{"formula": "InAlP2", "sg": "Pm", "case": "Si substituting for P (site 1 of 6), 1 in 12", "xc": "vdW-DF3-opt1", "remark": "doubtful", "substitution energy E_sub [eV]": 1.87}
{"formula": "2H-copper(I) aluminate", "sg": "P63/mmc", "case": "Se_O, 1 in 16", "xc": "GGA-PBEsol", "substitution energy E_sub [eV]": 5.69}
{"formula": "ScAgSn", "sg": "P63mc", "case": "In_Sn, 1 in 12", "xc": "BEEF-vdW", "remark": "doubtful: it includes the strain energy of another functional's geometry", "substitution energy E_sub [eV]": 0.51}
{"formula": "disodium tetraselenide", "sg": "I-42d", "case": "Te_Se (4-fold site), 1 in 32", "xc": "GGA-PBEsol", "substitution energy E_sub [eV]": 0.29}
{"formula": "SrPdSb", "sg": "I41md", "case": "La substituting for Sr, 1 in 10", "xc": "vdW-DF3-opt1", "remark": "doubtful: it includes the strain energy of another functional's geometry", "substitution energy E_sub [eV]": -0.54}
{"formula": "HfNi2Si2", "sg": "I4/mmm", "case": "Cd_Ni, 1 in 10", "xc": "GGA-PBEsol", "substitution energy E_sub [eV]": 2.84}
{"formula": "TaNi6Zn", "sg": "P-6m2", "case": "Au_Zn, 1 in 6", "xc": "PET-OMat-S (machine-learned potential)", "substitution energy E_sub [eV]": 0.95}
{"formula": "Rb2NaTlF6", "sg": "Fm-3m", "case": "Pb substituting for Tl, 1 in 4", "xc": "GGA-PBEsol", "remark": "doubtful: the cell isn't fully relaxed", "substitution energy E_sub [eV]": -0.34}
{"formula": "Ir5Ge7", "sg": "I4mm", "case": "Fe_Ir (5-fold site), 1 in 15", "xc": "vdW-DF-cx", "remark": "doubtful: it includes the strain energy of another functional's geometry", "substitution energy E_sub [eV]": 0.42}
{"formula": "Ba2HfSe4", "sg": "P21/m", "case": "Ta_Hf, 1 in 4", "xc": "DFT-LDA", "remark": "doubtful: it includes the strain energy of another functional's geometry", "substitution energy E_sub [eV]": 2.34}
{"formula": "Sr2AlBiO6", "sg": "P21/c", "case": "Sn_Al, 1 in 4", "xc": "HSE", "substitution energy E_sub [eV]": 3.85}
{"formula": "NaHf2VF11", "sg": "C2/m", "case": "Br_F (site 1 of 5), 1 in 22", "xc": "r2SCAN+D3(BJ)", "remark": "doubtful: it includes the strain energy of another functional's geometry", "substitution energy E_sub [eV]": 3.65}
{"formula": "Magnéli phase Ti6O11", "case": "F_O (site 1 of 11), 1 in 22", "xc": "SevenNet-l3i5 (machine-learned potential)", "substitution energy E_sub [eV]": 0.21}
{"formula": "lutetium disilicate", "sg": "C2/m", "case": "Se_O (site 3 of 3), 1 in 28", "xc": "MS1", "remark": "doubtful: it includes the strain energy of another functional's geometry", "substitution energy E_sub [eV]": 5.24}
{"formula": "CaLa3Se4", "sg": "Cmmm", "case": "I_Se (next to 2 Ca and 4 La), 1 in 16", "xc": "r2SCAN+D3(BJ)", "remark": "doubtful: it includes the strain energy of another functional's geometry", "substitution energy E_sub [eV]": 1.95}
{"formula": "HfSnS4", "sg": "C2/m", "case": "Ti_Sn, 1 in 6", "xc": "rVV10", "substitution energy E_sub [eV]": -2.87}
{"formula": "Ag4TeO4S", "sg": "P213", "case": "As_S, 1 in 4", "xc": "r2SCAN+rVV10", "substitution energy E_sub [eV]": 1.91}
{"formula": "HfRhAs", "sg": "Pnma", "case": "P_As, 1 in 8", "xc": "HSE", "substitution energy E_sub [eV]": -0.69}
{"formula": "CuFeCoGe2", "sg": "P2/c", "case": "Au substituting for Cu, 1 in 6", "xc": "GGA-PBEsol", "substitution energy E_sub [eV]": 0.54}
{"formula": "α-technetium(III) chloride", "case": "Fe_Tc, 1 in 6", "xc": "MACE-MPA-0+D3(BJ) (machine-learned potential)", "substitution energy E_sub [eV]": 0.90}
{"formula": "PbSn2S3", "sg": "P-3m1", "case": "Sb substituting for Pb, 1 in 4", "xc": "WC", "remark": "doubtful: it includes the strain energy of another functional's geometry", "substitution energy E_sub [eV]": 1.31}
{"formula": "IrCo5", "sg": "P-62m", "case": "Zn substituting for Co (next to 9 Co and 3 Ir), 1 in 30", "xc": "GGA-PBEsol", "substitution energy E_sub [eV]": 0.04}
{"formula": "hexagonal lanthanum(III) oxide", "sg": "P-3m1", "case": "Se_O (4-fold site), 1 in 27", "xc": "r2SCAN+D3(BJ)-ATM", "substitution energy E_sub [eV]": 4.93}
{"formula": "GeSb4Se4", "sg": "P-3m1", "case": "In_Ge, 1 in 4", "xc": "r2SCAN+rVV10", "substitution energy E_sub [eV]": -0.70}